First-principles data

polar orthorhombic (Pca21) ZrO2 with Ga on 6.25% of the cation sites and compensating vacancies on 1.56% of the O sites, (111) film at +1% biaxial strain, one quasi-random Zr30Ga2O63 cell, lowest unconstrained path found for polarization reversal in 32 formula units / r²SCAN+rVV10 (remark: not checked against measurements) / switching barrier 24.6 meV per formula unit
polar orthorhombic (Pca21) ZrO₂ with Er on 6.25% of the cation sites and compensating vacancies on 1.56% of the O sites, (111) layer under equibiaxial strain of 0%, one Zr₃₀Er₂O₆₃ special quasi-random cell, domain-wall-free switching through Pbcm with oxygen displaced across the cation layers / LDA (remark: not checked against measurements) / switching barrier 137.9 meV per formula unit / energy of the reversed state relative to the start, with the dopants left in place 2.0 meV per formula unit / spontaneous polarization (half the charge switched along c) 66.6 μC/cm²
polar o-HfO₂ with 6.25% of the cations replaced by Ti, (001) epitaxial film, biaxial strain of +1%, alloy modelled by one Hf₃₀Ti₂O₆₄ SQS, spatially uniform switching where the spacer layers turn polar and the polar layers turn into spacers / HSE06 on r²SCAN+rVV10 geometries (remark: not checked against measurements; the path passes a structure below both polar states; may be too low, as this method's own top may lie elsewhere) / switching barrier 20.0 meV per formula unit
polar o-ZrO₂ with 12.5% of the cations replaced by Ce, uniform switching through the tetragonal structure, (111) film, ε_biax = -2%, one quasirandom Zr₂₈Ce₄O₆₄ cell / r²SCAN+rVV10 (remark: not checked against measurements) / switching barrier 23.6 meV per formula unit / energy of the reversed state relative to the start, with the dopants left in place 9.7 meV per formula unit / spontaneous polarization (half the charge switched along c) 51.2 μC/cm² / spontaneous polarization (normal to the film) 30.5 μC/cm²